N incorporated on the O sublattice in a sheet of CdSn2O2Br2 (x_N = 10%) was studied in PBEsol, where its electron affinity (EA) equals 5.5 eV.
La8AgCu2 [C2/m] was studied in PET-MAD-S 1.6 (machine-learned potential), where its heat of formation equals -0.1 eV/atom.
Within MACE-MPA-0 (machine-learned potential), Hf4V4SiGe3 [Amm2] is found to have a volume of 16 Å^3/atom.
Pb substituting for Al in Ga3AlP4 [C2221] (1 in 8) was studied in r2SCAN, where its energy of substitution equals 3.0 eV.
Within PBEsol, Ge incorporated on the Sb sublattice in Ba2Au4Ga3Sb [P-4m2] (1 out of 4) is found to have an energy of substitution of 0.1 eV.
Within LDA, a neutral Pt-on-Pd antisite defect in a sheet of Pt3PdSe8 (48-atom supercell, referenced to the pure elements) (remark: doubtful: it includes the strain energy of another functional's geometry) is found to have an E_f of -0.4 eV.
Within PET-OMat-S (machine-learned potential), the (11-20) surface of CrMo2CN2 [P-6m2] (8.5 Å film) is found to have an E_surf of 2.6 J m⁻².
ordered Mg0.6Hg0.4Se (100) [I-4m2] (4.3 Å thick layer) was studied in BLYP+D3(BJ), where its electron affinity (EA) equals 3.5 eV.
N substituting for C in Mo4InGeC2 [P-6m2] (1 in 8) was studied in LDA (remark: doubtful: it includes the strain energy of another functional's geometry), where its energy of substitution equals -0.7 eV.
RhCuAl2 [Fm-3m] was studied in MS-B86bl, where its density of electronic states g(E) within roughly 0.4 eV on either side of the Fermi level equals 0.366 states/eV per atom.
Within r2SCAN, PdCuAl2 (110) [Fm-3m] (6.4 Å thick layer) is found to have an E_surf of 1.3 J m⁻².
Within r2SCAN, Au incorporated on the Ni sublattice in FePt2Ni [P4/mmm] (1 out of 8) is found to have a density of electronic states g(E) within roughly 0.4 eV on either side of the Fermi level of 0.654 states/eV per atom, a DOS spin polarization near EF of -58.52 %, a total spin moment per cell of 40.43 μB and a max. atomic spin moment ms of 3.518 μB.
Within PBEsol, a neutral Ba vacancy (9-fold site) in Ba4Sc3O10 [I4/mmm] (34-atom cell, from the pure elements) is found to have an E_f of 9.3 eV.
Within rev-vdW-DF2, a nanosheet of TlAsS2 [P-1] (1L) is found to have a cleavage energy Ecl of 0.4 J m⁻².
Within HSE06, Nb2CN [Cmc2_1] is found to have a density of electronic states g(E) within roughly 0.2 eV on either side of the Fermi level of 0.407 states/eV per atom.
A neutral Cl-on-Zr antisite defect in a sheet of ZrCl (36-atom simulation cell) was studied in r2SCAN+SOC (remark: doubtful), where its work function equals 4.5 eV.
A neutral S-on-Se antisite defect in Cu2CdSnS3Se [Cm] (32-atom simulation cell) was studied in HSE06, where its calculated ε(lowest unoccupied) − ε(highest occupied) equals 1.011 eV.
Within SevenNet-0 (machine-learned potential), Bi incorporated on the Te sublattice in NaInSeTe [Cc] (1 out of 8) is found to have an energy of substitution of 1.2 eV.
Vanadium incorporated on the Pt sublattice in CuPtF6 [R-3] (1 out of 4) was studied in r2SCAN, where its density of electronic states g(E) within roughly 0.4 eV on either side of the Fermi level equals 0.328 states/eV per atom, its DOS spin polarization near EF equals -88.22 %, its total spin moment per cell equals 3 μB and its max. atomic spin moment ms equals 0.713 μB.
Within LDA, the (100) surface of Ag2ZnIn [I4/mmm] (4.1 Å film) (remark: doubtful) is found to have a work function of 4.3 eV.
Within HSE06, the neutral Tl vacancy in Tl2ZnSiTe4 [I-42m] (32-atom simulation cell) is found to have a calculated maximum bandgap in the neighbourhood of the Fermi energy of 1.473 eV and a calculated ε(lowest unoccupied) − ε(highest occupied) of 0.000 eV.
GdNiAl (10-10) [P-62m] (17.7 Å thick layer) was studied in HISS, where its calculated bandgap equals 0.0 eV.
ordered Hf2Sn0.5Ge0.5 [P4/mcc] was studied in HSE06 (remark: doubtful: it includes the strain energy of another functional's geometry), where its heat of formation equals -0.5 eV/atom.
ordered Hg0.25Zn0.75Te (010) [Cm] (8.7 Å thick layer) was studied in HSE06, where its calculated lowest direct band-gap energy E_dir equals 2.169 eV.